Simulation summary

* rhombohedral B<sub>4</sub>NP<sub>2</sub>As in R3m, #160: HSE06 calculated min. direct gap 0.888 eV, hole effective mass m<sub>h</sub>* harmonically averaged over directions 0.293 m₀
* ScBi3Se6 in R3m: r2SCAN0 calculated min. direct gap 1.973 eV
* monoclinic PNO in Cc, #9, +3% (001) biaxial strain: vdW-DF-C09 calculated min. direct gap 5.380 eV
* tetragonal Ba<sub>2</sub>HgP<sub>2</sub> (barium mercury phosphide) in I4/mmm, #139: r2SCAN0 calculated min. direct gap 2.014 eV
* GaAl2P3 in I-4m2, -1.2% uniaxial strain along [001]: SOGGA11-X (remark: doubtful: the pseudopotential, basis or grid may have caused an error) calculated min. direct gap 4.211 eV
* Rb2ScInBr6 in R-3: HSEsol+SOC calculated min. direct gap 3.294 eV
* BeCd3Te4 in I-42m: LDA calculated min. direct gap 1.215 eV
* rhombohedral CuCN in R3m, #160: revM06 calculated min. direct gap 6.373 eV
* orthorhombic MgTiO<sub>3</sub> (magnesium titanium oxide) in Cmcm, #63, at the lattice parameters of MgGeO<sub>3</sub>: TASK calculated min. direct gap 2.819 eV; vs observed: unstrained MgTiO3 (geikielite, R-3): band gap 3.7 eV
* tetragonal In<sub>5</sub>As<sub>4</sub>Sb in I-4, #82: r2SCAN0 calculated min. direct gap 1.067 eV
* orthorhombic CdHgZn<sub>2</sub>Se<sub>4</sub> (cadmium mercury zinc selenide) in Amm2, #38: HSE06 calculated min. direct gap 1.282 eV
* Ag₂Al₂STeSe₂ in C2, +1% biaxial strain parallel to (001): PBEsol+D3(BJ) calculated min. direct gap 1.134 eV
* rhombohedral MgBr<sub>2</sub> (magnesium bromide) in R-3m, #166: PBEsol+D3(BJ) calculated min. direct gap 4.287 eV; vs observed: MgBr2 (P-3m1): band gap 8.2 eV
* tetragonal BaTiO<sub>3</sub>, -2.4% (110) biaxial strain: rSCAN calculated min. direct gap 2.535 eV; vs observed: unstrained BaTiO3 (tetragonal, P4mm): smallest direct gap 3.13 eV (single crystal, 298 K, from k^2 extrapolation, optical absorption edge)
* anti-La2O3-type Mg<sub>3</sub>N<sub>2</sub>: HSE06 calculated min. direct gap 2.846 eV; vs observed: Mg3N2 (anti-bixbyite, Ia-3): band gap 2.8 eV
* tetragonal Na<sub>2</sub>MgGeSe<sub>4</sub> in I-4, #82, at 1 gigapascals: WC (remark: doubtful: it relaxed to a cell whose proportions differ from the given one's by over 8%) calculated min. direct gap 1.816 eV